First-principles data

r2SCAN meta-GGA run on cubic ScIn6S8 in Fm-3m, cubic finished: magnetic moment = 0.00 μB per atom
r2SCAN+rVV10 run on Li3Ta2NbIr3Ga3 in P3m1 finished: magnetic moment = 0.00 μB per atom
r2SCAN+U run on monoclinic Nd3Ni2TaO9 in P21/c, monoclinic (remark: 4f moments left out) finished: magnetic moment = 0.00 μB per atom
DFT (PBEsol) run on rhombohedral Ta4Si2C5 in R-3m, rhombohedral finished: magnetic moment = 0.00 μB per atom